[DFT-PBEsol] Ta (tantalum metal) (Im-3m), Ge_Ta at the 1/2⟨111⟩ screw dislocation, b = 1/2⟨111⟩, ξ ∥ ⟨111⟩, defect repeated periodically every 8.5 Å along the line: nearest-neighbor distance of Ge in the bulk = 2.83 Å, net charge on the germanium atom from Löwdin population analysis, in the bulk = -0.45 e
[LAK on r2SCAN geometries] a-InGaZnO (In:Ga:Zn = 2:1:2), In atom (bonded to 6 O; 3.55 Å from the defect) at an O vacancy holding two H (charge 0; as two H on metals; the missing O was bonded to 3 In and 1 Ga; nearest metals Ga at 1.9 Å, In at 2.3 Å, In at 2.6 Å, In at 2.6 Å and Ga at 3.3 Å) (remark: such values missed their lab check, which had only other elements; a learned potential made the glass): ¹¹⁵In NQCC (C_Q) = -82 MHz
[HSE06+D3(BJ)//r2SCAN+rVV10] Ta_4 cluster on the clean m-HfO2(-111) surface, putative global minimum, unreacted with the surface (remark: the same calculation in r2SCAN+rVV10 missed its lab check): Eb/n relative to isolated gas-phase atoms (positive = bound) = 5.61 eV
[ωB97M-V//ωB97X-D3(BJ)] SiFCl2 → SiCl2 + F (gas phase) (remark: not checked against measurements): bond dissociation energy (BDE) at 0 K = 4.47 eV
[r2SCAN + Landauer transport] titanium on the Ru sublattice at the Σ3 (111)[1-10] symmetric tilt grain boundary in RuAl with the CsCl structure, solute coverage 6.49 atoms/nm² (remark: this method missed its lab check on pure metals' clean boundaries; may not be converged): ΔγGB (specific resistance change from the clean GB) = 3.64 fΩ m², ASR (area-specific resistance) = 5.14 fΩ m², mean reflection coefficient for electrons = 87.7 %, Landauer conductance per unit cross-sectional area = 0.1707 ×10¹⁵ S/m²
[r2SCAN with a full core hole] amorphous In-Ga-Zn oxide (In:Ga:Zn = 4:2:3), O atom (neighbours Zn at 1.95 Å (which has 5 O), In at 2.04 Å (5 O), In at 2.12 Å (6 O); 2.78 Å from the defect) at an O vacancy (charge 0; the missing O was bonded to 4 In; nearest metals In at 2.2 Å, In at 2.2 Å, In at 2.4 Å, In at 2.4 Å and In at 3.1 Å) (remark: such values missed their lab check; a learned potential made the glass): O K-edge absorption onset shift relative to the same atom without the defect = -0.93 eV, O K-edge NEXAFS centroid shift referenced to the same atom without the defect = 0.13 eV
[PBEsol ΔSCF on r2SCAN+rVV10 geometries] bare Ru(0001), Al atom (bonded to 3 N, and to 3 Ru of the surface) of intact adsorbed Al(NMe2)3, coverage 0.99 per nm² (remark: not checked against measurements): core-level Al 2p3/2 binding-energy shift (relative to Al bonded to 3 N in gaseous Al(NMe2)3, after adding the adsorbate-free surface's work function) = -0.15 eV
[r2SCAN on HSE06 geometries] diamond cubic Si (Fd-3m), Cu on Si's site, charge +1, spin 1, about C3v symmetry (remark: the ground state is unsure): summed spin population Σρ(Cu) = 0.34 electrons, summed spin population Σρ(Si) = 1.66 electrons
[HSE06 on r2SCAN geometries] amorphous InZnO_x (In/Zn = 1/1), Zn atom (bonded to 4 O; 3.18 Å from the defect) at an O vacancy holding one H (charge +1; as H on metal; the missing O was bonded to 3 In and 1 Zn; nearest metals Zn at 2.0 Å, In at 2.2 Å, In at 2.2 Å, In at 2.7 Å and Zn at 3.3 Å) (remark: such values missed their lab check; a learned potential made the glass): zinc-67 quadrupolar coupling C_Q = -17.5 MHz
[rev-vdW-DF2 on r2SCAN+rVV10 geometries] amorphous Si:H at 10 at.% H concentration (cell composition H12Si108), one Ne atom, at the bottleneck of one cell, 16-membered Si ring, centered 1.38 Å from the nearest atom of the unperturbed glass, shortest contact Ne–H 2.00 Å (remark: not checked against measurements; a learned potential made the glass): energy barrier for permeation from the gas phase to the highest saddle point on the most favourable path through the glass = 1.00 eV, bottleneck energy of the easiest diffusion path through the glass, relative to the most stable site = 0.97 eV
[PW6B95-D3(BJ)//ωB97X-D3(BJ)] the gas-phase reaction Si(CH3)3(OCH3) + SiH(NH2)3 → SiH(CH3)3 + Si(NH2)3(OCH3), second reactant: a molecular model of a hydride on nitride; surface modeled: silicon nitride (remark: not checked against measurements): Δ‡H at 298 K (singlet PES, referenced to separated reactants) = 98.7 kJ mol⁻¹
[DFT-r2SCAN] R3m phase of InGaZnO4 with aluminum impurities occupying 6.25% of the gallium lattice sites (7.7×10²⁰ per cm³), crystalline, Ga and Zn in distinct layers, ordered neutral dopants, lattice constants fixed at pristine r2SCAN values, SOC neglected (remark: not checked against measurements): number of free carriers each dopant contributes to the host bands = 0.00
[ωB97X-D3(BJ)] gaseous RuCp⁺, singlet, cation of: (cyclopentadienyl)ruthenium: Ru–C distance (center to ligand) = 2.093 Å
[RPBE//rev-vdW-DF2] the reaction Mo(PhMe)2(g) + 7 N2H4(g) → Mo(s) + 14 HCN(g) + 15 H2(g) (remark: this method missed its lab check, putting depositions too far uphill): reaction energy (electronic) = 13.51 eV, reaction free energy ΔG(T = 200 °C, pi = 1 bar for each gas) = -5.00 eV, reaction free energy ΔG(T = 300 °C, pi = 1 bar for each gas) = -7.98 eV, reaction free energy ΔG(T = 400 °C, pi = 1 bar for each gas) = -11.01 eV
[rev-vdW-DF2] SiHN(C(CH3)(NCH3))(CH3)* + H* formation from SiH2N(C(CH3)(NCH3))(CH3)* on (110)-oriented, Ru/Si-terminated RuSi in its CsCl-type phase (remark: not checked against measurements): ΔEr (each adsorbed species calculated separately) = 0.17 eV
[r2SCAN+rVV10] wurtzite-phase Al0.67Sc0.33N (0001) layer between two grounded Si-terminated CoSi2 (111) contacts, 8 cation planes thick, ordered alloy with zigzag chains of the rarer cation, fluorite-type CoSi2 strained to fit the film, abrupt single-domain model, polarized from bottom to top, with one N moved from the film's outermost layer into the electrode at the bottom interface, one per 83 Å², neutral cell, planes counted from the interface that the polarization points away from (remark: not checked against measurements; an electrode reconstructed): average cation charge from Bader analysis in cation layer 7 = 2.23 e, average cation charge from Bader analysis in cation layer 8 = 2.15 e
[r2SCAN on r2SCAN+rVV10 geometries] gaseous vinyltrimethylsilane (SiMe3(vinyl)), C atom (bonded to 2 H and C), isolated molecular species: atoms-in-molecules (AIM) charge on C in the ground state = -0.20 e, C Bader charge (core-hole state, incl. hole charge) = -1.17 e
[PBEsol + harmonic transition-state theory on rescaled r2SCAN geometries and vibrations] TiN (titanium mononitride) (Fm-3m), diffusion of interstitial He (remark: not checked against measurements; most of the impurity would be trapped at vacancies, so a measured diffusivity would be lower): log₁₀[D(100 °C)/(m² s⁻¹)] = -17.1, log₁₀[D(400 °C)/(m² s⁻¹)] = -12.2, log₁₀[D(800 °C)/(m² s⁻¹)] = -10.0, Arrhenius activation energy Ea of diffusion at 400 °C = 0.81 eV, log10 of the diffusion pre-exponential factor D0 (m²/s) at 400 °C = -6.1
[DLPNO-CCSD(T)/CBS//B3LYP-D4 plus ωB97M-V/SMD solvation] the aqueous reaction Si(OH)3(C≡CH) + H2O → C2H2 + Si(OH)4, undissociated molecules at 1 mol/L in pure water, no explicit solvent (remark: checked against only a few measurements): Gibbs free energy of reaction at 25 °C = -66.9 kJ mol⁻¹
[transition-state theory on r2SCAN+rVV10] a-TiO2 slab with 4.1 surface OH per nm², reaction O-H* + Ru(tmm)(CO)3 → O-Ru(CO)3(tmm·H)* (Ru(tmm)(CO)3 = tricarbonyl(trimethylenemethane)ruthenium) at a full inhibitor layer of (dimethylamino)trimethylsilane (bound by SiMe3(NMe2) + H* → SiC3H9* + C2H7N; 3.4 per nm²), less one molecule per cell,, supercell area 1.46 nm², p_gas = 10 Pa (remark: not checked against measurements; one patch of a glass that a learned potential made; with estimated vibrations): Arrhenius activation energy at 250 °C, relative to the adsorbed state = 0.59 eV, log10 of the pre-exponential factor for the reaction from the adsorbed state in s⁻¹ at 250 °C = 11.3, log10[k(250 °C)/s⁻¹] for the adsorbed precursor state reacting = 5.7, base-10 logarithm of the reverse rate coefficient in s⁻¹ at 250 °C = 3.7, log10 of the forward turnover frequency in s⁻¹ at 250 °C, neglecting the reverse reaction = -3.0
[r2SCAN+rVV10] bare Cu(111), inhibitor layer of iodoethane (bound by EtI → C2H5* + I*), 1.48 nm² cell, 0.7 molecules per nm²: Φ = 4.59 eV
[B2GP-PLYP-D3(BJ)//ωB97X-D3(BJ)] electron-impact dissociative attachment of SnOCl2 gas forming SnCl2 and O⁻ (remark: not checked against measurements): Eth (thermochemical, 0 K) = 0.89 eV
[rev-vdW-DF2] Al-terminated NiAl(100) surface with one Al atom at 2.9 Å depth replaced by Si (remark: this method missed its lab check on pure metals): segregation energy E_seg with respect to the same type of site at a depth of 5.7 Å (negative if this site is favoured) = 0.11 eV
[HSE06//r2SCAN+rVV10] bare GaN(10-10) following fluorine adsorption, 2.0 × 10¹⁴ cm⁻² F added, 0.99 nm² slab cell: valence band maximum of the slab's upper half relative to vacuum = -7.54 eV, vacuum-referenced CBM projected on the upper half of the slab = -5.62 eV